r2SCAN predicts that the 1/2⟨110⟩{001} edge dislocation in ZnS (F-43m) (Burgers vector 1/2⟨110⟩, line along ⟨110⟩, glide plane (001), lowest core structure found, dipole array with cores 19 Å apart) (remark: not checked against measurements; the crystal between the cell's cores is strongly sheared) has a d<sub>min</sub>(Zn-S) at the Zn core of 2.21 Å, a largest Zn–S bond distance at the Zn core of 2.53 Å and a Zn-Zn bond length at the Zn core of 2.28 Å.